Calculations on Cd substituting for In (site 2 of 2) in NaScIn2Cl6 (R3) (1 in 8) with r2SCAN meta-GGA yield a net spin magnetisation per cell of 1 μB and a maximum atom-resolved spin moment of 0.496 μB.

With PET-MAD-S 1.6 (machine-learned potential), we obtain for the (100) facet of Rh-Pt compound Rh₂Pt₅ (C2/m, monoclinic) (8.6 Å slab) a surface energy σ of 2.29 J/m^2.

Calculations on neutral interstitial Sr (Srᵢ) in strontium tantalum oxide SrTa₂O₆ (P4/mmm, tetragonal) (36-atom cell, μi = μi(pure element)) with DFT (PBEsol) yield an energy of formation of -2.79 eV.

Calculations on Br at the S position (Br_S) (site 2 of 3) in AlPS₃Se (P1, triclinic) (on 1 of 18 sublattice sites) with HSE06 hybrid DFT yield a substitution energy of 0.67 eV.

With DFT (PBEsol), we obtain for the (112̄0) facet of manganese tin fluoride Mn₂SnF₆ (P3̄1m, trigonal) (8.3 Å slab) an E_vac − E_CBM of 2.83 eV.

Calculations on the (100) surface of EuCuGa3 (I4mm) (4.2 Å film) with HISS (remark: not the ground state; doubtful: it includes the strain energy of another functional's geometry) yield a surface energy σ of 1.04 J/m^2.

With BEEF-vdW, we obtain for the (100) facet of CuThPO (P4/nmm, tetragonal) (5.8 Å slab) a theoretical VBM–CBM gap of 0.00 eV.

With r2SCAN meta-GGA, we obtain for the (100) facet of sodium gold oxide NaAuO₂ (Cmcm, orthorhombic) (7.2 Å slab) a surface energy σ of 0.28 J/m^2.